Calculated properties

Compound & Method & Remark & Band offset VBM(film) − VBM(substrate) [eV] & Band offset CBM(film) − CBM(substrate) [eV] \\
\hline
NaNO3(10-14)/InTaO4(110) & r2SCAN+rVV10 with HSE06 band edges & - & -1.56 & -1.79 \\
Fm-3m SrF2(110) on I4/mmm Ba2ZrO4(001), fit 2 & r2SCAN+rVV10 with HSE06 band edges & - & -3.47 & 0.987 \\
MgO(100)/TiO2(100) (P4_2/mnm) & r2SCAN+rVV10 with HSE06 band edges & - & -0.551 & 2.77 \\
cubic CuI(110)/cubic CdSe(110) & r2SCAN+rVV10 with HSE06 band edges & - & 0.696 & 1.86 \\
Na2S(111)/BaMg2As2(0001) & r2SCAN+rVV10 with HSE06 band edges & - & -1.88 & 0.136 \\
ZrS3(001)/ScTaO4(110) & r2SCAN+rVV10 with HSE06 band edges & - & 0.649 & -3.18 \\
P63mc AlN(11-20) on P-3m1 Pr2O3(01-11) & r2SCAN+rVV10 with HSE06 band edges & 4f levels left out & 1.11 & 1.56 \\
CaF2(111)/AgAlS2(101) & r2SCAN+rVV10 with HSE06 band edges & - & -4.71 & 1.59 \\
P2/c ZnWO4(110) on P43212 ZnP2(001) & r2SCAN+rVV10 with HSE06 band edges & - & -2.65 & -0.430 \\
P42/mnm SnO2(100) on Fd-3m Ge(110) & r2SCAN+rVV10 with HSE06 band edges & - & -3.31 & -1.13 \\
I41/amd YPO4(100) on Fm-3m HfO2(111) & r2SCAN+rVV10 with HSE06 band edges & - & -0.550 & 1.89 \\
Ba3GeO(010)/SiS2(010) & r2SCAN+rVV10 with HSE06 band edges & - & 3.23 & -0.0696 \\